Calculations on CuMnSb (space group I-4m2) (ε_[001] = -1%, uniaxial) with PET-OMat-S (machine-learned potential) yield a strain energy per atom of 0.283 meV atom⁻¹ and a uniaxial stress σ (positive in tension) of -0.479 GPa.
With MACE-MPA-0 (machine-learned potential), we obtain for HfZr5N6 (space group C2/m) (+4.5% shear strain between [010] and [001]) a strain energy per atom of 9.871 meV atom⁻¹ and a τ_shear of 5.822 GPa.
Calculations on F₄KMnRb (space group I4mm) (+1.5% (100) biaxial strain) with SevenNet-0+D3(BJ) (machine-learned potential) yield a strain energy per atom of 1.993 meV atom⁻¹ and an average of the two in-plane principal stresses (tension taken as positive) of 1.169 GPa.
With SevenNet-l3i5 (machine-learned potential), we obtain for PtNi3Si4 (space group Pm) (+1.5% biaxial strain in the (001) plane, other dimensions held) a strain energy per atom of 6.510 meV atom⁻¹ and an average of the two in-plane principal stresses (tension taken as positive) of 5.165 GPa.
With rVV10, we obtain for WMo3SeTe7 (space group P3m1) (+1.5% biaxial strain in the (0001) plane) a strain energy per atom of 5.071 meV atom⁻¹ and an average of the two in-plane principal stresses (tension taken as positive) of 2.048 GPa.
With GFN1-xTB (tight binding), we obtain for GeSi2N4 (space group Cc) (-0.8% uniaxial strain along [100]) a strain energy per atom of 0.358 meV atom⁻¹ and a uniaxial stress σ (positive in tension) of -1.318 GPa.
Calculations on GeN₄SiSn (space group P2₁/m) (-1% (001) biaxial strain) with LDA yield a strain energy per atom of 2.483 meV atom⁻¹ and an average of the two in-plane principal stresses (tension taken as positive) of -2.966 GPa.
Calculations on LiNb₂O₅ (space group Cmmm) (ε_[010] = +1.5%, uniaxial) with MACE-MPA-0 (machine-learned potential) (remark: doubtful: it relaxed to a cell whose proportions differ from the given one's by over 8%) yield a strain energy per atom of 0.582 meV atom⁻¹ and a uniaxial stress σ (positive in tension) of 0.968 GPa.
With PBEsol, we obtain for Cr3Si-type trimolybdenum silicide (-2% (110) biaxial strain) a strain energy per atom of 18.13 meV atom⁻¹ and an average of the two in-plane principal stresses (tension taken as positive) of -10.22 GPa.
With PET-OMat-S (machine-learned potential), we obtain for Cd₂Mg₂SSeTe₂ (space group Pmm2) (+0.5% (001) biaxial strain) a strain energy per atom of 0.202 meV atom⁻¹ and an average of the two in-plane principal stresses (tension taken as positive) of 0.210 GPa.
With PBE, we obtain for Pb₂ZrTiO₆ (PZT 50/50) (space group Pmm2) (+1% (010) biaxial strain) a strain energy per atom of 0.992 meV atom⁻¹ and an average of the two in-plane principal stresses (tension taken as positive) of 1.288 GPa.
Calculations on NaS₂V (space group C2/m) (+3% (001) biaxial strain) with MACE-MPA-0 (machine-learned potential) yield a strain energy per atom of 6.323 meV atom⁻¹ and an average of the two in-plane principal stresses (tension taken as positive) of 1.827 GPa.
With PBEsol, we obtain for GeO₆Si₂ (space group C222) (-1.5% (001) biaxial strain) a strain energy per atom of 2.598 meV atom⁻¹ and an average of the two in-plane principal stresses (tension taken as positive) of -1.716 GPa.
With r2SCAN, we obtain for InGa3As4 (space group P-43m) (-1.2% biaxial strain in the (001) plane) (remark: doubtful: it includes the strain energy of another functional's geometry) a strain energy per atom of 3.194 meV atom⁻¹.
With PET-OMat-S (machine-learned potential), we obtain for BBe₂F₂KO₃ (space group R-3c) (ε_[0001] = -1.2%, uniaxial) a strain energy per atom of 0.188 meV atom⁻¹ and a uniaxial stress σ (positive in tension) of -0.397 GPa.
Calculations on Al₃LuO₆ (space group R3) (+2.25% equibiaxial strain in (11-20), other strain components zero) with SevenNet-l3i5 (machine-learned potential) yield a strain energy per atom of 12.54 meV atom⁻¹ and an average of the two in-plane principal stresses (tension taken as positive) of 8.734 GPa.